r²SCAN+U run on RhMnGeO6 (space group P42nm) finished: modulus of rigidity (G) = 115 GPa, Young modulus = 299 GPa, Poisson ratio = 0.30, theoretical density = 6.22 g/cm3, hydrostatic bulk modulus = 250 GPa, A^U = 1.8
r²SCAN+rVV10 run on La6Sn2NF (space group Fm-3m) finished: modulus of rigidity (G) = 35.1 GPa, Young modulus = 90.0 GPa, Poisson ratio = 0.28, theoretical density = 7.01 g/cm3, hydrostatic bulk modulus = 68.8 GPa, A^U = 0.33
r2SCAN meta-GGA run on Mn3CaGe2 (space group P63/mmc) finished: modulus of rigidity (G) = 33.9 GPa, Young modulus = 85.2 GPa, Poisson ratio = 0.26, theoretical density = 5.21 g/cm3, hydrostatic bulk modulus = 56.8 GPa, A^U = 0.27
r2SCAN meta-GGA run on Ca2LuRuO6 (space group P21/c) finished: modulus of rigidity (G) = 83.0 GPa, Young modulus = 212 GPa, Poisson ratio = 0.28, theoretical density = 6.04 g/cm3, hydrostatic bulk modulus = 159 GPa, A^U = 0.27
r2SCAN meta-GGA run on cubic Laves phase Mg2La finished: modulus of rigidity (G) = 21.9 GPa, Young modulus = 54.9 GPa, Poisson ratio = 0.26, theoretical density = 3.67 g/cm3, hydrostatic bulk modulus = 37.4 GPa, A^U = 0.14; vs measured: density = 3.677 g/cm³
r²SCAN+rVV10 run on GaLa2Sb (space group Cmcm) finished: modulus of rigidity (G) = 27.9 GPa, Young modulus = 70.9 GPa, Poisson ratio = 0.27, theoretical density = 6.07 g/cm3, hydrostatic bulk modulus = 49.2 GPa, A^U = 1.2
r2SCAN meta-GGA run on GaMnTi (space group P63/mmc) finished: modulus of rigidity (G) = 68.9 GPa, Young modulus = 170 GPa, Poisson ratio = 0.23, theoretical density = 6.35 g/cm3, hydrostatic bulk modulus = 105 GPa, A^U = 0.46
r2SCAN meta-GGA run on ScAu6Zn6 (space group Immm) finished: modulus of rigidity (G) = 28.2 GPa, Young modulus = 78.1 GPa, Poisson ratio = 0.38, theoretical density = 12.7 g/cm3, hydrostatic bulk modulus = 109 GPa, A^U = 0.70
r2SCAN meta-GGA run on Zr2TiAg (space group P4/mmm) finished: modulus of rigidity (G) = 47.2 GPa, Young modulus = 124 GPa, Poisson ratio = 0.31, theoretical density = 6.99 g/cm3, hydrostatic bulk modulus = 107 GPa, A^U = 0.81
r²SCAN+rVV10 run on Bi5Sn2Sr4 (space group P2/m) finished: modulus of rigidity (G) = 15.9 GPa, Young modulus = 42.1 GPa, Poisson ratio = 0.32, theoretical density = 7.18 g/cm3, hydrostatic bulk modulus = 37.6 GPa, A^U = 0.61
r²SCAN+U run on Ti8Sr12O27 (space group P-1) finished: modulus of rigidity (G) = 78.6 GPa, Young modulus = 198 GPa, Poisson ratio = 0.26, theoretical density = 4.94 g/cm3, hydrostatic bulk modulus = 136 GPa, A^U = 0.06
r2SCAN meta-GGA run on SnCrAgS3 (space group Cmcm) finished: modulus of rigidity (G) = 25.2 GPa, Young modulus = 65.8 GPa, Poisson ratio = 0.31, theoretical density = 4.91 g/cm3, hydrostatic bulk modulus = 53.3 GPa, A^U = 1.2